First-principles data

When CoSb2S2O4F12 (P-1, #2) is calculated with r²SCAN+U+rVV10, the mean Bader effective charge QB of Co is 1.58 e, the mean Bader effective charge QB of Sb is 3.40 e, the mean Bader effective charge QB of S is 2.54 e, the mean Bader effective charge QB of O is -1.24 e and the mean Bader effective charge QB of F is -0.71 e.
We ran r²SCAN on MgIn5Sn4 (P4/mmm) and found that its mean Bader effective charge QB of Mg is 1.40 e, its mean Bader effective charge QB of In is -0.10 e and its mean Bader effective charge QB of Sn is -0.23 e.
We ran r²SCAN+rVV10 on the palladium vanadium selenide Pd2VSe6 (C2/m, #12) and found that its mean Bader effective charge QB of Pd is 0.29 e, its mean Bader effective charge QB of V is 1.41 e and its mean Bader effective charge QB of Se is -0.33 e.
We ran r²SCAN+rVV10 on SrSb2F12 (C2) and found that its mean Bader effective charge QB of Sr is 1.77 e, its mean Bader effective charge QB of Sb is 3.39 e and its mean Bader effective charge QB of F is -0.71 e.
We ran r²SCAN+rVV10 on C8H9BrO2 (Pnma) and found that its mean Bader effective charge QB of C is 0.23 e, its mean Bader effective charge QB of H is 0.07 e, its mean Bader effective charge QB of O is -1.16 e and its mean Bader effective charge QB of Br is -0.10 e.
When MgHfZr2 intermetallic (R-3m, #166) is calculated with r²SCAN, the mean Bader effective charge QB of Mg is 0.96 e, the mean Bader effective charge QB of Hf is 0.14 e and the mean Bader effective charge QB of Zr is -0.52 e.
When the barium indium germanide Ba2In3Ge2 (C2/m, #12) is calculated with r²SCAN, the mean Bader effective charge QB of Ba is 1.16 e, the mean Bader effective charge QB of In is -0.17 e and the mean Bader effective charge QB of Ge is -0.90 e.
When the magnesium cobalt chromium oxide Mg14CoCrO16 (Pmmm, #47) is calculated with r²SCAN+U, the mean Bader effective charge QB of Mg is 1.74 e, the mean Bader effective charge QB of Co is 0.93 e, the mean Bader effective charge QB of Cr is 1.67 e and the mean Bader effective charge QB of O is -1.69 e.
When Ca3CuGa3Sn2 (P-62m) is calculated with r²SCAN, the mean Bader effective charge QB of Ca is 1.34 e, the mean Bader effective charge QB of Cu is -0.60 e, the mean Bader effective charge QB of Ga is -0.33 e and the mean Bader effective charge QB of Sn is -1.22 e.
When Ti3Ni intermetallic (Cmcm, #63) is calculated with r²SCAN, the mean Bader effective charge QB of Ti is 0.72 e and the mean Bader effective charge QB of Ni is -2.09 e.
We ran r²SCAN on BaPdPtSn intermetallic (R3m, #160) and found that its mean Bader effective charge QB of Ba is 1.33 e, its mean Bader effective charge QB of Pd is -0.61 e, its mean Bader effective charge QB of Pt is -1.09 e and its mean Bader effective charge QB of Sn is 0.37 e.
We ran r²SCAN on Sc8C3S4F (R-3m) and found that its mean Bader effective charge QB of Sc is 1.70 e, its mean Bader effective charge QB of C is -2.26 e, its mean Bader effective charge QB of S is -1.48 e and its mean Bader effective charge QB of F is -0.92 e.
When Ca6Cu2Au intermetallic (Immm, #71) is calculated with r²SCAN, the mean Bader effective charge QB of Cu is -1.76 e and the mean Bader effective charge QB of Au is -2.53 e.
When Mg2Ir3Sn intermetallic (Cmmm, #65) is calculated with r²SCAN, the mean Bader effective charge QB of Mg is 1.63 e, the mean Bader effective charge QB of Ir is -1.41 e and the mean Bader effective charge QB of Sn is 0.97 e.
We ran r²SCAN on Rh5In3 intermetallic (Cmmm, #65) and found that its mean Bader effective charge QB of Rh is -0.44 e and its mean Bader effective charge QB of In is 0.73 e.
We ran r²SCAN on Sc6RhZn3 (P21/m) and found that its mean Bader effective charge QB of Sc is 1.33 e, its mean Bader effective charge QB of Rh is -2.69 e and its mean Bader effective charge QB of Zn is -1.76 e.
When Cd(SH)Cl (Pmn21, #31) is calculated with r²SCAN, the mean Bader effective charge QB of Cd is 1.12 e, the mean Bader effective charge QB of H is 0.05 e, the mean Bader effective charge QB of S is -0.50 e and the mean Bader effective charge QB of Cl is -0.67 e.
When Cs3I2Cl (P-3m1, #164) is calculated with r²SCAN+rVV10, the mean Bader effective charge QB of Cs is 0.83 e, the mean Bader effective charge QB of I is -0.81 e and the mean Bader effective charge QB of Cl is -0.86 e.
When Ba2Pd2Zn15 intermetallic (R-3m, #166) is calculated with r²SCAN, the mean Bader effective charge QB of Ba is 1.14 e, the mean Bader effective charge QB of Pd is -0.57 e and the mean Bader effective charge QB of Zn is -0.08 e.
We ran r²SCAN+rVV10 on the sodium silver titanium bromide NaAgTiBr6 (P312, #149) and found that its mean Bader effective charge QB of Na is 0.88 e, its mean Bader effective charge QB of Ag is 0.55 e, its mean Bader effective charge QB of Ti is 1.95 e and its mean Bader effective charge QB of Br is -0.56 e.
We ran r²SCAN on Fe2Si (diiron silicide) (P-3m1, #164) and found that its mean Bader effective charge QB of Fe is -0.12 e and its mean Bader effective charge QB of Si is 0.24 e.
When the strontium nickel boride Sr2Ni5B4 (C2/m, #12) is calculated with r²SCAN, the mean Bader effective charge QB of Sr is 1.33 e, the mean Bader effective charge QB of Ni is -0.16 e and the mean Bader effective charge QB of B is -0.47 e.
We ran r²SCAN+rVV10 on AuIn2Te4 (P3m1) and found that its mean Bader effective charge QB of Au is -0.26 e, its mean Bader effective charge QB of In is 0.84 e and its mean Bader effective charge QB of Te is -0.35 e.
When La2Zn5Al3 intermetallic (P-4m2, #115) is calculated with r²SCAN, the mean Bader effective charge QB of La is 1.42 e, the mean Bader effective charge QB of Zn is -0.58 e and the mean Bader effective charge QB of Al is 0.02 e.